Calculated properties

B19 PtTi(001) surface (9.6 Å thick film) was studied in PW91 (remark: doubtful: it includes the strain energy of another functional's geometry), where its surface energy equals 1.73 J/m2.
Within PBE, the (110) surface of VFeSb in F-43m (4.1 Å film) (remark: doubtful) is found to have a surface energy of 1.70 J/m2.
NaCl-type LaSe(110) surface (10.6 Å thick film) was studied in PBE (remark: doubtful: it includes the strain energy of another functional's geometry), where its surface energy equals 0.83 J/m2.
Within PET-OMat-S (machine-learned potential), hexagonal Na3Sb(0001) surface in P63/mmc, #194 (9.5 Å thick film) is found to have a surface energy of 0.24 J/m2.
α-Ga(001) surface (9.0 Å thick film) was studied in rSCAN (remark: doubtful: it includes the strain energy of another functional's geometry), where its surface energy equals 0.73 J/m2. In the lab, Ga (Cmce) shows a mean surface energy of 0.77 J/m² (293 K).
epsilon-SnAg3(100) surface (9.6 Å thick film) was studied in r2SCAN, where its surface energy equals 0.67 J/m2.
Within MACE-MPA-0 (machine-learned potential), the (11-20) surface of CsICl2 in R-3m (15.0 Å film) is found to have a surface energy of 0.06 J/m2.
Ga5PAs2Sb2(11-20) surface in R3m, #160 (4.1 Å thick film) was studied in r2SCAN, where its surface energy equals 0.47 J/m2.
TaSi2(001) surface in I4/mmm, #139 (8.2 Å thick film) was studied in revPBE (remark: doubtful: it includes the strain energy of another functional's geometry), where its surface energy equals 1.90 J/m2.
The (100) surface of PbSiGe2 in Pmn21 (8.4 Å film) was studied in LDA (remark: doubtful: it includes the strain energy of another functional's geometry), where its surface energy equals 0.85 J/m2.
Within PET-MAD-S 1.6 (machine-learned potential), Nb2TaTiC4(110) surface in P4mm, #99 (4.4 Å thick film) is found to have a surface energy of 1.89 J/m2.
GaInAsSb(11-20) surface in P3m1, #156 (6.5 Å thick film) was studied in vdW-DF-cx (remark: doubtful: it includes the strain energy of another functional's geometry), where its surface energy equals 0.57 J/m2.
Within PBE, the (11-20) surface of AuPdSn2 in P-3m1 (4.2 Å film) is found to have a surface energy of 0.61 J/m2.
NiLiO2(100) surface in C2/m, #12 (4.7 Å thick film) was studied in PBEsol, where its surface energy equals 0.90 J/m2.
Within PBE, NbTa2Si6(001) surface in C222, #21 (13.2 Å thick film) is found to have a surface energy of 2.39 J/m2.
Within PET-OMat-S (machine-learned potential), Zr3CN2(001) surface in I4/mmm, #139 (7.0 Å thick film) is found to have a surface energy of 1.02 J/m2.
α-HgNa(001) surface (8.0 Å thick film) was studied in PBE, where its surface energy equals 0.26 J/m2.
The (11-20) surface of InGaSb2 in P3m1 (6.7 Å film) was studied in PBE (remark: doubtful: it includes the strain energy of another functional's geometry), where its surface energy equals 0.31 J/m2.
Within PBE+rVV10L, wurtzite AlN(10-10) surface (8.1 Å thick film) (remark: doubtful: it includes the strain energy of another functional's geometry) is found to have a surface energy of 2.32 J/m2.
AlGaNiPd(110) surface in P4mm, #99 (6.2 Å thick film) was studied in PBEsol, where its surface energy equals 1.38 J/m2.
AlTi2Si3(010) surface in Amm2, #38 (5.4 Å thick film) was studied in PET-OMAD-S (machine-learned potential), where its surface energy equals 2.19 J/m2.
Within PBE, the (010) surface of TeO2 in P212121 (9.9 Å film) (remark: doubtful: it includes the strain energy of another functional's geometry) is found to have a surface energy of 0.43 J/m2.
Within LDA, the (11-20) surface of NaCrSe2 in R-3m (5.7 Å film) (remark: doubtful: it includes the strain energy of another functional's geometry) is found to have a surface energy of 0.89 J/m2.
ZrHfO4(010) surface in P21/m, #11 (7.2 Å thick film) was studied in LDA (remark: doubtful: it includes the strain energy of another functional's geometry), where its surface energy equals 1.31 J/m2.